Formula & Symmetry & System & Functional & Remark & Defect formation energy [eV] \\
\hline
tetragonal FrK2NbO4 & I-42m & neutral Fr vacancy, 32-atom supercell, elemental reference states & optPBE-vdW & doubtful: it includes the strain energy of another functional's geometry & 4.17 \\
trigonal ordered In0.25Al0.75P0.25As0.75 & P3m1 & neutral As vacancy (site 1 of 6), 48-atom supercell, elemental reference states & MACE-MPA-0 (machine-learned potential) & - & 2.87 \\
tetragonal CrN3TiZr & I4mm & neutral N vacancy (next to 4 Cr, 1 Ti and 1 Zr), 30-atom supercell, elemental reference states & r²SCAN & doubtful & 2.39 \\
tetragonal Al7Ba2Zn & P-4m2 & neutral Ba vacancy, 40-atom supercell, elemental reference states & r²SCAN & doubtful & 3.57 \\
orthorhombic ordered Hf2.5Ti2.5Ge3 & Amm2 & neutral Ge vacancy (site 3 of 4), 32-atom supercell, elemental reference states & r2SCAN+SOC & doubtful: it includes the strain energy of another functional's geometry & 4.23 \\
tetragonal O3W & P-42_1m & neutral Li at an interstitial site, 32-atom supercell, W-rich conditions & PET-OMAD-S (machine-learned potential) & - & -2.52 \\
BaZrP2 & R-3m & neutral Zr vacancy, 28-atom cell, from the pure elements & r2SCAN+SOC & - & 7.68 \\
In7AlAs8 & R3m & neutral In interstitial, 48-atom cell, from the pure elements & HSE & doubtful: it includes the strain energy of another functional's geometry & 2.85 \\